Y4Bi2S9 in C2/m / HSE06+D3 / computed minimum direct energy gap 2.81 eV / bandgap calculated with spin–orbit coupling (SOC) 2.34 eV / D_calc 4.81 g cm⁻³ / energy relative to competing phases 108 meV/atom